First-principles data

## Mg2Ir3Zn3(0 1 0) surface (space group Amm2), 17.8 Å thick layer
SCAN+rVV10 results
mean density of states in a window of roughly ±0.2 eV centred on EF: 0.527 states/eV per atom

## Ni5Cu4(0 0 1) surface (space group I4/mmm), 3.5 Å thick layer
r²SCAN results
mean density of states in a window of roughly ±0.2 eV centred on EF: 0.871 states/eV per atom
degree of spin polarisation around EF: -66.43 %
maximum local spin moment: 0.832 Bohr magnetons

## MnIr4(0 0 1) surface (space group I4/m), 5.7 Å thick layer
BLYP results
remark: not the ground state
mean density of states in a window of roughly ±0.2 eV centred on EF: 1.339 states/eV per atom
degree of spin polarisation around EF: 11.78 %
maximum local spin moment: 3.697 Bohr magnetons

## Y2Rh3Si(10-10) surface (space group P63/mmc), 4.7 Å thick layer
optB88-vdW results
mean density of states in a window of roughly ±0.2 eV centred on EF: 0.935 states/eV per atom